DFT results

## Mg-Au compound Mg3Au (space group P6_3/mmc, no. 194), Cu atom occupying a Mg lattice site (CuMg) (11-fold site), biaxial ε_∥ = -0.8% on (0001), doping level 1/24
PW91 results
density of states within about 0.4 eV of the Fermi level: 0.310 states/eV per atom

## zirconium titanium silicide ZrTiSi2 (space group P2_1/m, no. 11), Zn atom occupying a Si lattice site (ZnSi) (next to 2 Si, 4 Ti and 3 Zr), with 12.5% zinc and +1% equibiaxial strain parallel to (100) in the ordered crystal's frame
DFT-LDA results
density of states within about 0.4 eV of the Fermi level: 0.485 states/eV per atom

## Sc-Mg compound ScMg2 (space group I4_1/amd, no. 141), In atom occupying a Mg lattice site (InMg) (next to 7 Mg and 7 Sc), 12.5% In doping
DFT-LDA results
density of states within about 0.4 eV of the Fermi level: 0.908 states/eV per atom

## tetragonal ZrAl3, neutral Al vacancy (VAl) (site 1 of 3), periodic cell with 40 atoms
DFT (PBEsol) results
density of states within about 0.4 eV of the Fermi level: 0.328 states/eV per atom

## Pd2SbHg (space group Fm-3m, no. 225)
DFT (r2SCAN) results
density of states within about 0.4 eV of the Fermi level: 0.321 states/eV per atom

## Mg (space group Fm-3m), neutral Mg vacancy, 27-atom cell
DFT (PBEsol) results
density of states within about 0.4 eV of the Fermi level: 0.503 states/eV per atom

## cubic double perovskite Ba2CaOsO6
DFT (r2SCAN) results
density of states within about 0.4 eV of the Fermi level: 0.311 states/eV per atom
spin polarisation near the Fermi level: 99.50 %
largest spin moment on one atom: 0.973 μB

## TaSi4C5 (space group P3m1, no. 156), Ga atom occupying a Si lattice site (GaSi) (site 4 of 4), substitution level 1/28
DFT (r2SCAN) results
density of states within about 0.4 eV of the Fermi level: 0.178 states/eV per atom

## D019 WCo3 (space group P6_3/mmc, no. 194), Mo atom occupying a W lattice site (MoW), substitution level 1/6
DFT (PBE) results
remark: doubtful: the average over energy may be far from the value at the Fermi level itself, and can even change the other way
density of states within about 0.4 eV of the Fermi level: 0.859 states/eV per atom
spin polarisation near the Fermi level: -6.65 %

## tin silicide SnSi7 (space group P3m1, no. 156), As atom occupying a Sn lattice site (AsSn), substitution level 1/4
DFT (PBEsol) results
density of states within about 0.4 eV of the Fermi level: 0.139 states/eV per atom

## Ta-Ru-Co compound TaRuCo2 (space group P4/mmm, no. 123)
MS2 results
density of states within about 0.4 eV of the Fermi level: 0.820 states/eV per atom

## hafnium tantalum niobium carbide Hf2Ta3NbC6 (space group P2/m, no. 10), Pb atom occupying a Ta lattice site (PbTa) (site 1 of 2), substitution level 1/6
DFT (PBEsol) results
density of states within about 0.4 eV of the Fermi level: 0.273 states/eV per atom

## W2MoGeSi5 (space group P1)
DFT (PBEsol) results
density of states within about 0.4 eV of the Fermi level: 0.144 states/eV per atom

## manganese cobalt telluride MnCoTe (space group F-43m, no. 216), Zn atom occupying a Co lattice site (ZnCo), substitution level 1/8
PW91 results
density of states within about 0.4 eV of the Fermi level: 0.396 states/eV per atom
spin polarisation near the Fermi level: 68.00 %
net spin moment of the cell: 34.91 μB
largest spin moment on one atom: 3.575 μB

## Ta3Nb3PN5 (space group C2, no. 5)
LAK results
density of states within about 0.4 eV of the Fermi level: 0.055 states/eV per atom

## gamma-Co2Zn11
DFT (PBE) results
remark: doubtful
density of states within about 0.4 eV of the Fermi level: 0.411 states/eV per atom